{"compound": "SnPb₃SSe₂Te", "space_group": "Pmmm", "method": "DFT (LDA)", "V/N [A^3/atom]": 27.2}
{"compound": "cotunnite (PbCl2)", "space_group": "Pnma", "system": "(010) surface, 4.5 Å film", "method": "HSE06@PBE", "electron affinity χ [eV]": 3.70}